First-principles data

Calculations on monoclinic Li$_2$PoO$_3$ (C2/m, #12) with hybrid DFT (HSE06) yield a calculated band-gap energy of 2.88 eV.
Calculations on rhombohedral ZnHf(BO$_3$)$_2$ (R-3, #148) with DD-RSH-CAM with spin-orbit coupling yield a calculated band-gap energy of 8.41 eV.
Calculations on CsKLiGaF6 (P4/nmm) with hybrid DFT (HSE06) yield a calculated band-gap energy of 8.57 eV.
Calculations on Na2AgSbS3 (P21/m) with DD-r2SCANH with spin-orbit coupling yield a calculated band-gap energy of 3.28 eV.